Calculated properties

compound	symmetry	theory	remark	result	observed
Cu2MnFeS4	I-4	r²SCAN	-	largest atomic moment 3.67 μB; magnetisation 0.08 T; size of the spin polarisation at Fermi level 77 %; lead of parallel spins over the best other order -94 meV per magnetic atom	-
VMnGe	Pmmn, #59	r²SCAN	the magnetic order is undecided	largest atomic moment 2.89 μB; magnetisation 0.40 T; size of the spin polarisation at Fermi level 2 %	-
FeCo3Al2	P-3m1, #164	r²SCAN	-	largest atomic moment 2.90 μB; magnetisation 0.88 T; size of the spin polarisation at Fermi level 28 %; lead of parallel spins over the best other order 59 meV per magnetic atom	-
Cr2RuO6	P4_2/mnm, #136	PBE	-	largest atomic moment 1.65 μB; magnetisation 0.26 T; size of the spin polarisation at Fermi level 82 %	-
Cr3GeN	Cmcm, #63	r²SCAN	-	largest atomic moment 2.48 μB; magnetisation 0.00 T; size of the spin polarisation at Fermi level 0.0 %	-
EuGd3C2Cl3	P21/m	PBE	-	largest atomic moment 6.91 μB; magnetisation 1.56 T; size of the spin polarisation at Fermi level 100 %; lead of parallel spins over the best other order 1 meV per magnetic atom	-
Sc3Fe8Al	P3m1, #156	r²SCAN	-	largest atomic moment 2.54 μB; magnetisation 0.00 T; size of the spin polarisation at Fermi level 0.0 %; lead of parallel spins over the best other order -5 meV per magnetic atom	-
Li2MnSnSe4	Pmn21	r2SCAN+rVV10	-	largest atomic moment 4.28 μB; magnetisation 0.00 T; lead of parallel spins over the best other order -7 meV per magnetic atom	-
Li2CaCrO4	I-42m, #121	r²SCAN	-	largest atomic moment 1.51 μB; magnetisation 0.00 T; lead of parallel spins over the best other order -3 meV per magnetic atom	-
GdBi2O4I	P4/mmm, #123	r2SCAN+rVV10	-	largest atomic moment 6.89 μB; magnetisation 0.00 T; lead of parallel spins over the best other order -1 meV per magnetic atom	-
MnV2O5	C2/c, #15	PBE+U	-	largest atomic moment 4.16 μB; magnetisation 0.92 T; lead of parallel spins over the best other order 7 meV per magnetic atom	-
Mg4CoO5	I4/m, #87	r2SCAN+U	-	largest atomic moment 2.59 μB; magnetisation 0.00 T; lead of parallel spins over the best other order -33 meV per magnetic atom	-
Mg3NiS4	R-3m, #166	r²SCAN	the magnetic order is undecided	largest atomic moment 1.48 μB; magnetisation 0.17 T; lead of parallel spins over the best other order 0.0 meV per magnetic atom	-
Eu3BeON2	P4/mmm, #123	r²SCAN	-	largest atomic moment 6.67 μB; magnetisation 2.20 T; size of the spin polarisation at Fermi level 83 %; lead of parallel spins over the best other order 9 meV per magnetic atom	-
Mg5Ti3Ni2	P4/mmm, #123	PBE	-	largest atomic moment 0.58 μB; magnetisation 0.00 T; size of the spin polarisation at Fermi level 0.0 %; lead of parallel spins over the best other order -8 meV per magnetic atom	-
Na2FeNbO6	P21/c	PBE	-	largest atomic moment 2.01 μB; magnetisation 0.00 T; size of the spin polarisation at Fermi level 0.0 %; lead of parallel spins over the best other order -56 meV per magnetic atom	-
Mn(OH)2	P212121	r2SCAN+rVV10	-	largest atomic moment 3.94 μB; magnetisation 0.00 T; lead of parallel spins over the best other order -99 meV per magnetic atom	Mn(OH)2 (trigonal, P-3m1): ordered moment = 4.9 μB (for Mn, 4.2 K)
TlMn3AlO8	R3m, #160	r2SCAN+rVV10	the magnetic order is undecided	largest atomic moment 2.54 μB; magnetisation 0.57 T; lead of parallel spins over the best other order 0.0 meV per magnetic atom	-
MnPdSi	P-62m	r²SCAN	-	largest atomic moment 3.65 μB; size of the spin polarisation at Fermi level 37 %	-
CsMnAu5Zn2	P1, #1	r²SCAN	-	largest atomic moment 4.18 μB; magnetisation 0.25 T; size of the spin polarisation at Fermi level 2 %	-
Mn3Fe2O2F8	P2_1, #4	r2SCAN+U	the magnetic order is undecided	largest atomic moment 4.23 μB; magnetisation 0.00 T; lead of parallel spins over the best other order -100 meV per magnetic atom	-
MgFe3Co3P4	P-6m2, #187	r²SCAN	the magnetic order is undecided	largest atomic moment 1.59 μB; magnetisation 0.22 T; size of the spin polarisation at Fermi level 17 %	-
ScGa	P4/mmm, #123	r²SCAN	-	largest atomic moment 0.24 μB; magnetisation 0.00 T; size of the spin polarisation at Fermi level 0.0 %; lead of parallel spins over the best other order -6 meV per magnetic atom	-
alpha-vanadyl sulfate	-	r2SCAN+U+rVV10	the magnetic order is undecided	largest atomic moment 0.73 μB; magnetisation 0.15 T; lead of parallel spins over the best other order 0.0 meV per magnetic atom	-
gadolinium scandate	Pnma, #62	PBE	-	largest atomic moment 6.79 μB; magnetisation 0.00 T; lead of parallel spins over the best other order -3 meV per magnetic atom	-
GdHf2O5F	Imm2, #44	r²SCAN	-	largest atomic moment 6.84 μB; magnetisation 0.00 T; lead of parallel spins over the best other order -1 meV per magnetic atom	-
RbV2F6	Imma	r2SCAN+U	-	largest atomic moment 2.02 μB; magnetisation 0.41 T; size of the spin polarisation at Fermi level 100 %; lead of parallel spins over the best other order 11 meV per magnetic atom	-
Mn3FeTe4	I-42m, #121	r2SCAN+rVV10	the magnetic order is undecided	largest atomic moment 4.14 μB; magnetisation 0.05 T; lead of parallel spins over the best other order -314 meV per magnetic atom	-
Pr2Co13B4	P-6m2, #187	PBE	4f moments left out	largest atomic moment 1.82 μB; magnetisation 0.61 T; size of the spin polarisation at Fermi level 31 %; lead of parallel spins over the best other order 11 meV per magnetic atom	-
CrWO4	I4_1md, #109	r²SCAN	the magnetic order is undecided	largest atomic moment 2.47 μB; magnetisation 0.73 T; lead of parallel spins over the best other order 1 meV per magnetic atom	-
Cr3V2O10	Cm	r2SCAN+U	-	largest atomic moment 2.24 μB; magnetisation 0.64 T; lead of parallel spins over the best other order 4 meV per magnetic atom	-
RbVO2	I-42d, #122	r2SCAN+rVV10	-	largest atomic moment 1.45 μB; magnetisation 0.35 T; size of the spin polarisation at Fermi level 100 %; lead of parallel spins over the best other order 14 meV per magnetic atom	-